Calculations on MoGeO2 in No. 156 (lattice parameters set to MoSnO2 values) with LDA yield a density of states within about 0.2 eV of the Fermi level of 0.419 states/eV per atom and a mean Fermi velocity of 4.969 10⁵ m/s.
Calculations on ZrAu2Al in P63/mmc with LAK yield a density of states within about 0.2 eV of the Fermi level of 0.482 states/eV per atom.
With PBEsol, we obtain for MoWGe4 in Cmmm a density of states within about 0.2 eV of the Fermi level of 0.267 states/eV per atom.
With optB88-vdW, we obtain for RhLi7 in No. 225 (under +1.12% shear between [001] and [110]) a density of states within about 0.2 eV of the Fermi level of 0.393 states/eV per atom, an energy relative to the unstrained cell of 0.155 meV/atom and a shear stress of 0.275 GPa.
Calculations on RuAl3 in P63/mmc (+2% biaxial strain in the (11-20) plane) with r²SCAN (remark: doubtful: the average over energy may be far from the value at the Fermi level itself, and can even change the other way) yield a density of states within about 0.2 eV of the Fermi level of 0.240 states/eV per atom.
With PBEsol, we obtain for TaP in No. 187 a density of states within about 0.2 eV of the Fermi level of 0.154 states/eV per atom, a mean Fermi velocity of 3.662 10⁵ m/s, a shear modulus (Hill average) of 133.4 GPa, a Young's modulus (Hill average) of 331.9 GPa, an energy relative to the I41md structure of 3.65 meV/atom and a Poisson's ratio (Hill average) of 0.244.
With LDA, we obtain for MgScGa6 in P4/mmm a density of states within about 0.2 eV of the Fermi level of 0.493 states/eV per atom.
With PBEsol+SOC, we obtain for Ti2Ir in No. 140 a density of states within about 0.2 eV of the Fermi level of 1.344 states/eV per atom.
Calculations on Ca2RuPdZn in No. 44 with WC yield a density of states within about 0.2 eV of the Fermi level of 0.602 states/eV per atom.
With WC, we obtain for SrCuPb in No. 194 a density of states within about 0.2 eV of the Fermi level of 0.837 states/eV per atom.
Calculations on SrMgPt4Sn2 in No. 166 with PBEsol yield a density of states within about 0.2 eV of the Fermi level of 0.354 states/eV per atom.
Calculations on Fe3Ir in No. 123 with HSE06 yield a density of states within about 0.2 eV of the Fermi level of 0.222 states/eV per atom, a spin polarisation near the Fermi level of -19.89 % and a largest spin moment on one atom of 3.162 μB.